Mg5PbSe6 (C2/m) was studied in HSE03, where its calculated electronic band gap equals 2.14 eV.
Within r²SCAN, MgTi2C (R-3m) is found to have a calculated electronic band gap of 0.00 eV.
Within LAK, AgIn2 (P4/mmm) is found to have a calculated electronic band gap of 0.00 eV. Experiment gives AgIn2 (C16, I4/mcm) a band gap of 0 eV (a metal, no gap).
Within evGW@r2SCAN, AsBa2SbZn (P2_1/m) is found to have a calculated electronic band gap of 1.02 eV.